Computed values

amorphous InGaZnO4, O atom (bonded to 2 Ga and 1 Zn; 2.79 Å from the defect) at an O vacancy holding one H (charge +1; as H on metal; the missing O was bonded to 3 In and 1 Ga; nearest metals In at 2.1 Å, In at 2.2 Å, Ga at 2.3 Å, In at 2.3 Å and Ga at 3.3 Å)
functional: HSE06 on r2SCAN geometries
remark: such values missed their lab check; a learned potential made the glass
¹⁷O quadrupole coupling constant (C_Q): 5.67 MHz